{"compound": "TaHfP₂", "space_group": "P6₃/mmc, #194", "method": "r2SCAN, harmonic", "lowest optical phonon at Γ (negative if imaginary) by r2SCAN [cm⁻¹]": 63, "highest phonon at Γ without the LO shift by r2SCAN [cm⁻¹]": 388, "lowest phonon among the waves that double the cell (negative if imaginary) by r2SCAN [cm⁻¹]": 30, "most imaginary phonon (negative, or 0 if there is none) by r2SCAN [cm⁻¹]": 0, "top of the phonon spectrum by r2SCAN [cm⁻¹]": 391, "mean phonon frequency by r2SCAN [cm⁻¹]": 211}
{"compound": "TiHfMg₂Cu₄O₈", "space_group": "C2, #5", "system": "gap: HSE06, wavelength: 589, thickness: 500", "method": "an independent-particle absorption spectrum (r2SCAN, shifted to HSE06's gap)", "computed height of the onset of absorption above the band gap [eV]": 0.08, "refractive index at 589 nm": 2.41, "birefringence at 589 nm": 0.149}